Calculated properties

tetragonal O$_{6}$PbSnSr$_{2}$ (space group I4/m), P = 6 GPa
functional: r2SCAN
reciprocal of the direction-averaged inverse hole effective mass: 0.961 m₀

Ge2TeSe, sheet, +2% uniaxial strain along a shortest lattice vector
functional: LDA
reciprocal of the direction-averaged inverse hole effective mass: 0.311 m₀

KCaCO3F (space group P-6m2), +1% biaxial strain in the (0001) plane
functional: PBE
remark: doubtful
reciprocal of the direction-averaged inverse hole effective mass: 1.652 m₀

GeSnS2Se2, sheet, +1.2% uniaxial strain along a shortest lattice vector
functional: LDA
reciprocal of the direction-averaged inverse hole effective mass: 0.418 m₀

orthorhombic Ga$_{2}$O$_{5}$Si (space group Pnnm)
functional: PBE
remark: doubtful
reciprocal of the direction-averaged inverse hole effective mass: 4.307 m₀

wurtzite cadmium(II) selenide (space group P6$_{3}$mc), (0001) in-plane biaxial strain of -1.2%
functional: PBE
reciprocal of the direction-averaged inverse hole effective mass: 0.174 m₀
E$_{strained}$ − E$_{unstrained}$: 2.398 meV/atom
mean in-plane normal stress in the tension-positive convention: -0.943 GPa
measured: unstrained CdSe (P63mc): hole mass = 0.6 m_e

WMoSe4, sheet, +2.25% uniaxial strain along a shortest lattice vector, other dimensions held
functional: PBE
reciprocal of the direction-averaged inverse hole effective mass: 0.513 m₀
E$_{strained}$ − E$_{unstrained}$: 5.373 meV/atom
2D uniaxial stress σ (positive in tension): 2.357 N/m

brannerite-type cadmium metavanadate (space group C2/m), (010) in-plane biaxial strain of +1%
functional: PBEsol
reciprocal of the direction-averaged inverse hole effective mass: 1.127 m₀
E$_{strained}$ − E$_{unstrained}$: 0.785 meV/atom
mean in-plane normal stress in the tension-positive convention: 1.214 GPa